Simulation summary

According to r²SCAN, Sr2LaRuO6 (C2/m) has a mean local plus induced spin moment per Ru atom of 2.93 μB.
According to r²SCAN, Mg2ScY (No. 123) has a mean local plus induced spin moment per Sc atom of 0.41 μB.
According to r²SCAN, HgLi2K3F9 (No. 164) has a mean local plus induced spin moment per Hg atom of 2 μB.
According to r²SCAN, OsBi3O7 (No. 4) has a mean local plus induced spin moment per Os atom of 2.45 μB.
According to r2SCAN+U+rVV10, K3Na3CoBr8 (R-3m) has a mean local plus induced spin moment per Co atom of 3 μB.
At the r²SCAN level, Gd3CCl3 (No. 214) shows a mean local plus induced spin moment per Gd atom of 7.24 μB.
At the r2SCAN+U level, VTi3O8 (No. 21) shows a mean local plus induced spin moment per V atom of 1 μB.
According to r2SCAN+U, SnFeZnF6 (No. 5) has a mean local plus induced spin moment per Fe atom of 4 μB.